{"formula": "monoclinic Li2Ni3O5", "sg": "C2/m, #12", "xc": "r2SCAN+U", "enthalpy of formation [eV per atom]": -1.44}
{"formula": "K4Pt3O8", "sg": "R-3m", "xc": "r2SCAN meta-GGA", "remark": "the crystal is unstable", "reaction energy for O2 evolution [eV per molecule]": -0.65}
{"formula": "orthorhombic TlPdBr3", "sg": "Cmcm, #63", "xc": "r2SCAN+rVV10", "net spin moment [Bohr magnetons per atom]": 0.00}
{"formula": "hexagonal CsBaNb2Se6", "sg": "P-6m2, #187", "xc": "r2SCAN+rVV10", "relative contribution of selenium p orbitals to the density of states at the Fermi energy [%]": 63}